Formula & Space group & Case & Functional & Remark & Result \\
\hline
a-InGaO (In:Ga = 3:1) & - & O atom (bonded to 3 In; 2.16 Å from the defect) at interstitial H (charge -1; as a hydroxyl; nearest metals Ga at 2.5 Å, In at 2.6 Å, In at 2.9 Å, Ga at 3.0 Å and In at 3.1 Å) & HSE06 on r2SCAN geometries & such values missed their lab check; a learned potential made the glass; metals trap two of the electrons, and in HSE06 such forms are almost never as stable as charge +1 & electric quadrupole coupling constant C_Q of the O-17 nucleus 5.05 MHz \\
Pt(CH2CHCH2)2* → Pt(CH2CHCH2)* + CH2CHCH2* on Si-terminated PtSi(011) (b < a < c) & - & - & RPBE//rev-vdW-DF2 & this method puts whole depositions too far uphill & ΔrE for separately adsorbed species 0.00 eV \\
bixbyite In$_{2}$O$_{3}$ & Ia$\bar{3}$, cubic & Er-for-In substitution, indium site of C2 point symmetry, uncharged, [defect] = 1 × 10²⁶ m⁻³ & PBEsol (partly with r2SCAN force constants) + T-matrix and Boltzmann transport & the same calculation in r2SCAN missed its lab check & LTC at 300 K with the defect modelled solely by its mass difference ΔM 12.4 W/(m·K); lattice thermal conductivity κL at 300 K including only the force-constant perturbation of the defect 12.7 W/(m·K) \\
loss of one B atom from adsorbed BBB to the surface, forming B2* and B*, on Si-terminated TaSi2(10-12) & - & - & harmonic transition-state theory on RPBE//rev-vdW-DF2 & the saddle has no imaginary mode on a rigid slab & log10 of the site-normalized backward rate constant in s⁻¹ at unit coverages, 300 °C 9.2 \\
the gas-phase protolysis In(CH3)3 + CH3OH → In(CH3O)(CH3)2 + CH4 & - & - & ωB97X-D3(BJ) & - & In–C interatomic distance for the bond that reacts in the first reactant 2.15 Å; In–C Mayer bond order in the first reactant (reacting bond) 1.03; q_Hirshfeld(In) in the first reactant 0.60 e; d(H–O) of the reacting bond in the second reactant 0.96 Å; MBO of the reacting H–O bond in reactant 2 0.98 \\
(0001) LaF3 & - & reaction La* + 3 F* + 2 THF(g) → La vacancy + LaF3(THF)2(g) at a top La atom (originally bonded to 9 F), 1.33 nm² surface cell & rev-vdW-DF2//r2SCAN+rVV10 & not checked against measurements & overall reaction energy per removed atom 3.56 eV \\
L12 Pb3Na & - & r2SCAN-relaxed structure & DFT (r2SCAN) & - & average carrier speed at the Fermi level 10.9 ×10⁵ m/s \\
aqueous complexation reaction [Zn(H2O)6]2+ + CH4N2O = [Zn(CH4N2O)(H2O)5]2+ + H2O & - & ligand, in any protonation state: urea & ωB97M-V/SMD//B3LYP-D4 with 12 explicit outer waters plus a DLPNO-CCSD(T) correction found without them & the same calculation in ωB97M-V/SMD missed its lab check; the method's mean absolute error on like measurements is 2.3 log units & log K for binding at 25 °C 0.1 \\
monoclinic HfO2 & - & Cr(Hf), charge +1, spin 1/2, about C1 symmetry, nucleus: Hf with 7 O at 2.02 to 2.25 Å, 3.1 Å from the atom with the most spin & DD-PBE0 on HSE06 geometries & - & Voronoi spin population of the atom 0.005 electrons \\
tungsten atom in place of aluminum at the Σ5 [001](310) symmetric tilt grain boundary in L12 Al3Sc & - & solute coverage of one atom per 1.06 nm² & DFT (r2SCAN) & not checked against measurements & Rice-Wang change in cleavage work per impurity atom (negative when embrittling), impurity at its minimum-energy site on either cleaved surface 0.92 eV; W_sep(segregated) − W_sep(clean), solute at the lowest-energy site on either fracture surface 0.14 J m-2; surface segregation energy from a substitutional site in bulk Al3Sc, solute at its most stable site on either fracture surface (negative if bound) -0.58 eV \\
reaction AlH2(Cp)* → AlH(Cp)* + H* on Al-terminated Al3Ta(110) & - & - & r2SCAN+rVV10//rev-vdW-DF2 & the same calculation in rev-vdW-DF2 missed its lab check; the top lies below the separated reactants or products & ETS − EIS, with the adsorbed reactant as initial state 0.78 eV; energy of the activated complex relative to the reactant in the gas phase -1.96 eV \\
S-adsorbed Mo(110) (θ = 7.2 S/nm², initially adsorbate-free surface) & - & 0.84 nm² surface cell & r2SCAN+rVV10 & from a provisional projection & average ICOHP of the S-Mo bonds for added S coordinated to 3 Mo -3.21 eV; ICOBI bond index of the S–Mo bonds, averaged over added S with Mo coordination number 3 0.55 \\
bare (0001) face of ruthenium & - & HfCl4 adsorbed on a full inhibitor layer of ethanol (bound by EtOH → C2H5O* + ½ H2; 5.7 per nm²), less one molecule per cell,, 1.57 nm² supercell & r2SCAN+rVV10 & the inhibitors move aside, over an unknown barrier & d_min(Hf_molecule–O_inhibitor) 2.07 Å; d(Hf_ads–Ru_surf), shortest 2.60 Å; z(Hf, precursor) − z(top heavy atom, undisturbed layer) -1.6 Å; Bader net charge of the adsorbate -0.12 e \\
gas-phase dissociative electron attachment e⁻ + SiF2(NHtBu) → SiF2⁻ + NHtBu & - & - & PBE0-D3(BJ)//ωB97X-D3(BJ) & not checked against measurements & Eth (thermochemical, 0 K) 1.98 eV \\
Ga2O3 (amorphous) & - & O atom (bonded to 3 Ga; 3.56 Å from the defect) at interstitial H (charge +1; as a hydroxyl; nearest metals Ga at 2.4 Å, Ga at 2.4 Å, Ga at 2.7 Å, Ga at 2.7 Å and Ga at 2.7 Å) & DFT (r2SCAN) & not checked against measurements; a learned potential made the glass; without the cell's charged background, about 0.2 eV higher per unit of positive charge; with the core hole its sign may differ & O 1s binding energy shift without final-state effects, relative to the O average in the defect-free film 0.74 eV; O 1s BE shift (initial state only, same atom, defective minus pristine) 0.34 eV \\
InGaZnO4 (amorphous) & - & Ga atom (bonded to 6 O; to 5 O without the defect; 2.66 Å from the defect) at interstitial H (charge -1; as a hydroxyl; nearest metals Ga at 2.2 Å, Ga at 2.5 Å, Ga at 2.7 Å, Zn at 2.8 Å and In at 3.0 Å) & DFT (r2SCAN) & not checked against measurements; a learned potential made the glass; metals trap two of the electrons, and in HSE06 such forms are almost never as stable as charge +1; includes a lasting rearrangement of the glass; without the cell's charged background, about 0.2 eV higher per unit of positive charge; with the core hole its sign may differ & Ga 1s binding energy shift without final-state effects, relative to the Ga average in the defect-free film -0.64 eV; Ga 1s BE shift (initial state only, same atom, defective minus pristine) -0.55 eV \\